DFT results

Crystal & Symmetry & Method & Mixing enthalpy (reference states: Si and Ge, both in space group P63/mmc) [meV/atom] \\
\hline
Si7Ge & Cm & BLYP & 11.23 \\